Calculations on the transition state for gas-phase ligand exchange between MoF5 and SiCl4 to give MoClF4 and SiCl3F (doublet pathway) with ωB97X-D3(BJ) yield a bond-forming Si···F distance of 1.78 angstrom and a Mayer bond order of the incipient Si···F bond of 0.67. Calculations on the exit-channel complex of the gas-phase MoF5 + SiH2Cl2 → MoHF4 + SiHCl2F ligand exchange (S = 1/2) with ωB97X-D3(BJ) yield a d(Si–F) for the bond formed by the reaction of 1.61 angstrom and a Mayer bond index of the Si-F bond that the reaction creates of 0.99. Calculations on the transition state for gas-phase ligand exchange between RuF5 and SiH(CH3)3 to give RuHF4 and SiF(CH3)3 (quartet pathway) with ωB97X-D3(BJ) yield a bond-forming Si···F distance of 2.12 angstrom and a Mayer bond order of the incipient Si···F bond of 0.33. Calculations on the homogeneous gas-phase protolytic reaction between SiF4 and (CH3)2NNH2 producing SiF3NHN(CH3)2 and HF with ωB97X-D3(BJ) yield an internuclear separation of the reacting Si–F bond in the first reactant of 1.57 angstrom, a MBO of the reacting Si–F bond in reactant 1 of 1.20, a Hirshfeld charge of Si in the first reactant of 0.69 e, a d(H–N) of the reacting bond in the second reactant of 1.01 angstrom and a H-N Mayer BO (reacting bond, reactant 2) of 0.99. With ωB97X-D3(BJ), we obtain for the vapor-phase ligand metathesis of IrHF5 with SiH4 giving IrH2F4 and SiH3F an interatomic distance R(Si-F) of the newly created bond in the second product of 1.61 angstrom, a MBO(Si–F) for the new bond in the second product of 1.06 and a Hirshfeld charge on Si in the second product of 0.43 e.